DFT results

| compound | symmetry | system | theory | remark | result |
|---|---|---|---|---|---|
| SiO2/Si(110) | - | Si atom (bonded to 3 O at 1.63 to 1.64 Å and 1 Si at 2.55 Å; 1.4 Å from the defect's centre; 4.5 Å into the amorphous SiO2 from the interface) at an O vacancy (charge 0; 5.5 Å into the amorphous SiO2 from the interface) in a stack | HSE06 ΔSCF | atoms' shifts narrowly missed their lab check; one small model of the interface; the frozen core made Si's shifts 12% too large in test molecules; includes this model's interface dipole | core-level Si 2p binding-energy shift (relative to the mean line inside the Si without the defect) 3.34 eV |
| diamond cubic silicon | Fd-3m | Na_i–Sn_Si complex, charge +1, atom: Si with 3 Si at 2.31 to 2.42 Å, 1 Na at 2.54 Å and 1 Sn at 2.62 Å, 2.5 Å from the defect | PBEsol ΔSCF on r²SCAN geometries | such values missed their lab check; one k-point can split like atoms by about 0.3 eV; the frozen core may make Si's shifts 10 to 20% too large | core-level Si 2p binding-energy shift (relative to the perfect crystal) 0.32 eV |